Simulation summary

Crystal & Symmetry & Case & Functional & Density of states N(E) averaged over approximately E_F ± 0.4 eV [states/eV per atom] \\
\hline
Hf3Se & Cmcm & Nb at the Hf position (15-fold site), 1-in-18 replacement & r2SCAN & 0.622 \\
Ta3NbW8 & P3m1 & Mn at the Ta position (next to 3 Nb and 5 W), 1-in-12 replacement & HSE06 & 0.366 \\
YRhPtSi2 & I-4m2 & neutral Si antisite on the Rh site, calculated in a cell of 25 atoms & r2SCAN & 0.435 \\
Pt3AgCu8 & Pmmm & Cd at the Cu position (site 4 of 5), 1-in-32 replacement & optPBE-vdW & 0.402 \\